DFT results

formula & theory & result \\
\hline
gaseous CH3CH2N(CH3)CH3 & PBE0-D3(BJ) & dipole moment μ 0.49 D; HOMO energy (E$_{HOMO}$) -6.18 eV; calculated frontier orbital energy gap 6.03 eV; ZPVE 390.9 kJ/mol; standard-state entropy at 298 K 333 J/(mol K) \\
gaseous Ni((CH3)3CNH)Cp & ωB97X-D3(BJ) & dipole moment μ 0.77 D \\